DFT results

B3LYP-D4/C-PCM predicts that the acid hydrolysis of the Si-O bond in Si(OCH<sub>3</sub>)<sub>2</sub>(CH<sub>2</sub>CH<sub>2</sub>CH<sub>3</sub>)-OCH<sub>3</sub> by aqueous H<sub>3</sub>O⁺ (explicit solvation by 3 further H2O, 1 mol dm⁻³ etchant, by an associative mechanism) (remark: this method missed its lab check; probably too high, as the hydronium must stay beside the bond) has a Gibbs energy rise at 25 °C (between the two points that set ωB97M-V's barrier) of 85.7 kJ/mol.

B3LYP-D4/C-PCM predicts that the aqueous cleavage of the Ti-N bond of Ti(OH)3-NH2 (a cluster model of the oxidised surface of a nitride of Ti) by HF (3 further explicit waters, etchant at 1 mol/L, a path on which the metal first binds the new group) (remark: this method missed its lab check; the metal has fewer neighbors than in many solids, so may react far more easily than its film; the metal may hold too few waters; ωB97M-V's barriers on metals are below measured ones) has a Gibbs energy rise at 25 °C (between the two points that set ωB97M-V's barrier) of 32.9 kJ/mol.